When Br bound to the Si vacancy in orthorhombic Ni1 Si1 in Pnma, No. 62 is calculated with PBEsol on rescaled r2SCAN geometries (remark: not checked against measurements; the small cell strains the interstitial, raising its energy), the log10 of the vacancies per host atom needed to trap half of the Br (100 °C) is -56.6, the log10 of the vacancies per host atom needed to trap half of the Br (400 °C) is -31.4 and the log10 of the vacancies per host atom needed to trap half of the Br (800 °C) is -19.7.